crystal; symmetry; method; remark; result
tetragonal MgAl2Te4; I-4; r2SCAN+rVV10; -; "theoretical density 4.34 g/cm3; E_coh per atom 3.45 eV per atom"
cubic PdAs; Fm-3m; r2SCAN, for the best-conducting or the mean polarisation; above a zero of ε1 at 4.05 eV that is too damped to count; lowest plasmon energy (best-conducting or mean polarization) 8.32 eV
trigonal SrMg5Sb4; P-3m1; HSE06 hybrid DFT; -; computed energy gap 0.88 eV
hexagonal Nb2CSb; P6_3/mmc; DFT-LDA; -; V/N 15.2 Å^3/atom